Simulation summary

* 4H hexagonal perovskite BaRhO3: r2SCAN nearest neighbours (Rh–O) 1.99 Å, nearest neighbours (Ba–O) 2.87 Å
* Na4SnS4 (P-421c): r2SCAN nearest neighbours (Sn–S) 2.41 Å, nearest neighbours (Na–S) 2.80 Å
* Sr3Ru2O7 (No. 139): r2SCAN nearest neighbours (Ru–O) 1.97 Å, nearest neighbours (Sr–O) 2.44 Å
* MnVO4 (No. 74): r2SCAN+U nearest neighbours (V–O) 1.68 Å, nearest neighbours (Mn–O) 1.91 Å
* Na3Ca3AlP4 (No. 186): r2SCAN nearest neighbours (Al–P) 2.36 Å, nearest neighbours (Na–P) 2.81 Å, nearest neighbours (Ca–P) 2.95 Å
* Ca2GeSiN4 (I-4): r2SCAN nearest neighbours (Si–N) 1.76 Å, nearest neighbours (Ge–N) 1.86 Å, nearest neighbours (Ca–N) 2.40 Å
* MnTeO3 (Pnma): r2SCAN+U nearest neighbours (Te–O) 1.90 Å, nearest neighbours (Mn–O) 2.18 Å
* Y3IrO7 (No. 11): r2SCAN nearest neighbours (Ir–O) 1.91 Å, nearest neighbours (Y–O) 2.19 Å
* Nd3AgSiS7 (P63): r2SCAN nearest neighbours (Si–S) 2.10 Å, nearest neighbours (Ag–S) 2.44 Å, nearest neighbours (Nd–S) 2.87 Å
* Hf2TiO6 (P42/mnm): r2SCAN nearest neighbours (Ti–O) 1.97 Å, nearest neighbours (Hf–O) 2.08 Å
* CeRuSiH (No. 129): r2SCAN nearest neighbours (Ru–Si) 2.37 Å, nearest neighbours (Ce–H) 2.44 Å
* Ag5ScF8 (No. 5): r2SCAN nearest neighbours (Sc–F) 2.01 Å, nearest neighbours (Ag–F) 2.28 Å